α-quartz silica, at 5 GPa by r2SCAN (remark: doubtful: it includes the strain energy of another functional's geometry) => enthalpy relative to the P6222 structure -51.06 meV/atom